Simulation summary

| compound | space group | case | method | remark | isotropic hyperfine interaction with the ²⁹Si nucleus [MHz] | axial component b of the ²⁹Si hyperfine tensor (A∥ = a + 2b) [MHz] |
|---|---|---|---|---|---|---|
| diamond cubic Si | Fd-3m | interstitial Fe, charge +1, spin 3/2, about C3v symmetry, nucleus: Si with 4 Si at 2.35 to 2.36 Å, 4.56 Å from the atom with the most spin, mean of 3 alike | DD-PBE0 on HSE06 geometries | the isotropic part lacks core polarization | -3.08 | -0.47 |
| 4H-CSi | - | point defect Fe_Si, 4H polytype, charge +1, spin 3/2, on the hexagonal site of Si, about C3v symmetry, nucleus: Si with 4 C at 1.87 to 1.89 Å, 3.13 Å from the atom with the most spin, mean of 3 alike | DD-PBE0 on HSE06 geometries | the ground state is unsure; the isotropic part lacks core polarization | -11.5 | -1.30 |
| alpha-quartz O₂Si | - | point defect Oᵢ, charge +1, spin 1/2, about C1 symmetry, nucleus: Si with 4 O at 1.60 to 1.64 Å, 3.92 Å from the atom with the most spin | HSE06 | the isotropic part lacks core polarization | 0.55 | -0.28 |
| beta-N₄Si₃ | - | C_N–v_N complex, charge +1, spin 1/2, on the N site with 3 Si at a mean 1.74 Å and the N site with 3 Si at a mean 1.74 Å, about C1 symmetry, nucleus: Si with 3 N at 1.73 to 1.75 Å and 1 C at 1.82 Å, 1.82 Å from the atom with the most spin | DD-PBE0 on HSE06 geometries | this charge is never the stable one; the isotropic part lacks core polarization | 35.2 | -1.07 |